| Formula | System | Method | Remark | E_form (E_F = electrode Fermi level, μ referenced to molecular O2) [eV] | Scavenging energy to move this site's O into the electrode (negative if favourable), on an inner site of the electrode's N, which is pushed towards the interface or into it [eV] | Oxygen scavenging energy of this site, with the O filling an existing N vacancy of the electrode (negative = favorable) [eV] | O transfer energy from this site to the nearer interface (negative = favourable) [eV] |
|---|---|---|---|---|---|---|---|
| oxygen vacancy in TiN(001)/m-HfO2(010)/TiN(001) stack (+7.5 O/nm²) | N = 9.4×10¹³ cm⁻², m-HfO2 site coordinated to 4 Hf, 7.0 Å from the electrode's outermost plane at interface 2 | LAK | one site in one model; only metastable here; not checked against measurements | 6.66 | 6.08 | 1.47 | 4.40 |